First-principles data

2H-niobium diselenide / r²SCAN+rVV10 / ΔH_f: -1.0 eV atom⁻¹
ordered Co3Ge0.5Si0.5 (space group P-6m2) / r2SCAN / ΔH_f: 0.0 eV atom⁻¹
BaIr2S4 (space group P2_1/m) / r2SCAN / ΔH_f: -1.0 eV atom⁻¹
ScHf6TaGe16 (space group C2) / PBEsol / ΔH_f: -0.5 eV atom⁻¹
Cd4BeTe5 (space group I-4) / r²SCAN+rVV10 / ΔH_f: -0.5 eV atom⁻¹
Rh2SbTe (space group P-6m2) / r²SCAN+rVV10 / ΔH_f: -0.4 eV atom⁻¹
CuAl3Si2O9 (space group Cm) / r²SCAN+U+rVV10 / ΔH_f: -2.9 eV atom⁻¹
Sc6GeS5 (space group C2/m) / r2SCAN / ΔH_f: -1.9 eV atom⁻¹